Compound; Case; Method; Remark; Gibbs energy barrier at 80 °C (largest rise from the reactants or any minimum reached first) [kJ/mol]; Log10 of the Eyring rate per bond in s⁻¹ (80 °C, 1 mol/L of etchant)
the aqueous cleavage of the Ge-O bond of GeCl2(OH)-OGeH3 (a cluster model of GeO2) by HF2⁻; 3 further explicit waters, etchant at 1 mol/L, associative path; ωB97M-V/SMD//B3LYP-D4; "this method missed its lab check; the change with temperature is unreliable"; 43.9; 6.4